DFT results

Calculations on ordered CdS0.25Se0.75 (space group No. 156) with PET-OMat-S (machine-learned potential) yield an average volume per atom of 28.9 Å³ per atom.
Calculations on Nb3Ru5Ni4 (space group No. 47) (-3% biaxial strain in the (100) plane, other dimensions held) with WC yield a density of states within about 0.4 eV of the Fermi energy of 0.789 states/eV per atom.
Calculations on GaBr2 (space group P-3m1) with DFT-HSE06 yield a density of states within about 0.2 eV of the Fermi energy of 0.600 states/eV per atom and a ⟨v_F⟩ of 3.902 10⁵ m/s.
With r²SCAN+rVV10, we obtain for ZrTiPd2Si2 (space group I-4) a calculated band gap E_g of 0.00 eV.